[PBEsol+D3(BJ)] 8H-ZnS (P63mc), -1% biaxial strain in the (0001) plane: mean electron mass = 0.17 electron masses [experiment: unstrained ZnS (hexagonal (C6v)): electron mass = 0.28 m_e (single crystal)]
[r2SCAN] PbCd2SeTe2 (Imm2): mean electron mass = 0.35 electron masses
[r2SCAN] wurtzite GaP (P63mc) (remark: doubtful): mean electron mass = 0.19 electron masses [experiment: GaP (F-43m): electron mass = 0.25 m_e (n-type, cyclotron mass, B along [100], pulsed-field cyclotron resonance)]
[revPBE+D3] SnGeSi4O12 (C2, monoclinic), +2% biaxial strain parallel to (001), zero out-of-plane strain: mean electron mass = 0.70 electron masses
[WC] GeBiSbTe4, 2D sheet, isotropic in-plane strain of -0.5%: mean electron mass = 0.09 electron masses
[PBEsol] InGaSe2, sheet, -1.5% biaxial strain in its plane: mean electron mass = 0.16 electron masses
[PBEsol] rhombohedral KNbO3, biaxially strained by +2% in the (0001) plane: mean electron mass = 0.71 electron masses
[PBE] CdZnSSe (Pmm2, orthorhombic), at 0.5 GPa: mean electron mass = 0.11 electron masses
[r2SCAN] TiSiO4 (Pmma, orthorhombic), in the SnSiO4 lattice (remark: doubtful): mean electron mass = 1.50 electron masses
[PW91] TiRuO3 (R3c, rhombohedral): mean electron mass = 1.38 electron masses
[r2SCAN] HfTiO4 (Pmmm, orthorhombic), uniaxial strain ∥ [010]: +1.5%, transverse dimensions constant (remark: doubtful): mean electron mass = 1.06 electron masses
[rev-vdW-DF2] SnGe7S2Se6 (Pm, monoclinic): mean electron mass = 0.24 electron masses
[PBE+D3] AlGa3O6 (R3, rhombohedral), +1.6% biaxial strain parallel to (10-10), zero out-of-plane strain: mean electron mass = 0.26 electron masses
[r2SCAN] MoO3 (Pna21), +1.5% shear strain between [001] and [010]: mean electron mass = 0.49 electron masses
[LDA] NaBiTi2O6 (P4mm, tetragonal), at 8 GPa (remark: doubtful): mean electron mass = 0.70 electron masses
[PBEsol] La3Y3TaNbS14 (P1, triclinic) (remark: doubtful): mean electron mass = 1.37 electron masses